A C atom (in C5H9O2; bonded to H, O and 2 C) of reacted acetylacetone (enol) (turned into C5H9O2 (with H from the slab, on Si)) on α-cristobalite SiO2(101) with 4.9 Si-H groups per nm² (coverage 0.61 per nm²) was studied in r2SCAN ΔSCF on r2SCAN+rVV10 geometries (remark: its lab check passed, but had no case like this; other products may be lower), where its core-level C 1s binding energy (from the vacuum level of the adsorbate-free surface, calibrated to one measured line) equals 291.97 eV.

Within r2SCAN+rVV10, one Ar atom in amorphous Na2Si2O5 (at one cell's lowest site, centred 3.01 Å from the nearest atom of the undisturbed glass, closest contact Ar to Na 3.04 Å, at rest) (remark: a learned potential made the glass) is found to have a Bader charge of Ar of -0.02 e, a largest displacement of an atom of the glass of 0.05 Å and a strain energy of the glass of 0.00 eV.

Within LAK + defect scattering theory, C at a vacancy of Pt near Pt on Si's site in platinum monosilicide (PtSi) (space group Pnma) (remark: not checked against measurements; the crystal distorts easily, so it may depend on the cell; may depend on the cell's size) is found to have a residual resistivity in the dilute limit (averaged over directions) of 63.6 μΩ cm per at.%.

Within DFT-r2SCAN, tin at a substitutional site complexed with sulfur at a substitutional site in diamond-cubic germanium (in its lowest form at each charge) is found to have a transition level above valence band (+2/+1) of 0.02 eV, a pressure coefficient of the transition level's height above the valence band (+2/+1) of 9 meV/GPa and a pressure coefficient of the transition level's depth below the conduction band (+2/+1) of 37 meV/GPa.

A vanadium atom occupying a silicon lattice site complexed with silicon on the carbon site in 4H-carborundum (4H polytype, charge 0, spin 1/2, on the quasi-cubic site of C and the quasi-cubic site of Si, about C1 symmetry, nucleus: Si with 3 C at 1.88 to 1.89 Å and 1 Si at 2.19 Å, 3.77 Å from the atom with the most spin) was studied in PBEsol on HSE06 geometries (remark: the isotropic part lacks core polarization), where its isotropic ²⁹Si hyperfine coupling a equals -20.8 MHz and its axial ²⁹Si hyperfine coupling b (A∥ = a + 2b) equals -1.71 MHz.

the gas-phase protolysis Ti(CH3)(NH2)Cp2 + NH3 → Ti(NH2)2Cp2 + CH4 was studied in ωB97X-D3(BJ), where its reaction entropy at 298 K and 1 bar equals 0.7 J/(mol K) and its zero-point contribution to the reaction enthalpy equals -3.2 kJ/mol.

Within HISS, a Zn vacancy near the interface of amorphous Al2O3 on ZnO(11-20) (2.3 Å into the ZnO from interface 1) (remark: one site in one model; shallow levels aren't counted; the defect moves or rebonds away from this site) is found to have a stable charge with the Fermi level at the VBM of ZnO of 2 e and a stable charge with the Fermi level at the CBM of ZnO of -2 e.

A chromium atom occupying a boron lattice site in c-boron nitride (charge -2, spin 5/2, about Td symmetry, nucleus: B with 4 N at 1.55 to 1.57 Å, 4.41 Å from the atom with the most spin, mean of 12 alike) was studied in DFT-HSE06 (remark: in a test radical the isotropic part was over 25% off the all-electron value), where its principal ¹¹B hyperfine value (smallest in size) equals 0.04 MHz, its principal ¹¹B hyperfine value (middle in size) equals -0.13 MHz, its principal ¹¹B hyperfine value (largest in size) equals 0.69 MHz and its core-polarization part of the isotropic ¹¹B hyperfine coupling equals -0.07 MHz.

Within DFT-HSE06, a Ge vacancy near the interface of pseudomorphic Si on Si0.75Ge0.25(001) (2.1 Å into the Si0.75Ge0.25 from interface 1, at a site bonded to 4 Si) (remark: one site in one model; a nearby site is lower; a lower state of another sort isn't counted; this method missed its lab check) is found to have a transition level above valence band of Si (0/-1) of 0.63 eV, a transition level below conduction band of Si (0/-1) of 0.35 eV, a transition level above valence band of Si0.75Ge0.25 (-1/-2) of 0.63 eV, a transition level below conduction band of Si0.75Ge0.25 (-1/-2) of 0.38 eV, a transition level above valence band of Si (-1/-2) of 0.80 eV and a transition level below conduction band of Si (-1/-2) of 0.18 eV.

Within DFT-PBEsol, randomly placed F atoms on Si sites in NiSi (space group Pnma) (3.1 per 100 lattice sites, or 6% of the Si sites) (remark: a cell changed shape, which a film might not allow) is found to have a shortest distance from F to the nearest F of 2.54 Å, a shortest distance from F to the nearest Si of 2.64 Å, a shortest distance from F to the nearest Ni of 2.01 Å, a shortest distance from Si to the nearest Si of 2.55 Å, a shortest distance from Si to the nearest Ni of 2.19 Å and a shortest distance from Ni to the nearest Ni of 2.55 Å.

monoclinic (P21/c) ZrO2 with La on 9.38% of the cation sites and V on 9.38% of the cation sites (stress-free, one quasi-random Zr26La3V3O64 cell) was studied in HSE06 on r2SCAN+rVV10 geometries (remark: not checked against measurements), where its calculated band gap (counting any defect levels) equals 3.55 eV.

An iridium atom occupying a titanium lattice site in RuTi (space group Pm-3m) (rich limits set by the pure elements or spontaneous vacancies, ignoring other compounds) was studied in RPBE on r2SCAN geometries (remark: not checked against measurements), where its solution energy (Ru-rich, Ir from bulk Ir) equals 0.93 eV and its solution energy (Ti-rich, Ir from bulk Ir) equals 2.41 eV.